{"compound": "VKOF3", "space_group": "Pnma", "method": "r²SCAN+U", "mean Bader charge on potassium atoms [e]": 0.91, "mean Bader charge on vanadium atoms [e]": 2.23, "mean Bader charge on oxygen atoms [e]": -0.87, "mean Bader charge on fluorine atoms [e]": -0.76}
{"compound": "MgInGaO4", "space_group": "R3m", "method": "DFT (r2SCAN)", "mean Bader charge on magnesium atoms [e]": 1.74, "mean Bader charge on indium atoms [e]": 1.96, "mean Bader charge on gallium atoms [e]": 1.97, "mean Bader charge on oxygen atoms [e]": -1.42}